DFT results

C dangling bond (backed by three Si, a C adatom over a second-layer C) with added H near the interface of SiO2 on the polar faces of 4H-SiC, 0.4 Å from interface 1 on the amorphous SiO₂ side, Si-face (0001) 4H-SiC/SiO₂ interface / TASK (remark: one site in one model; a metastable level in HSE06; a lower structure may be missing; the defect moves or rebonds away from this site; the same calculation in HSE06 missed its lab check) / transition level above valence band of 4H-SiC (+2/+1): 0.67 eV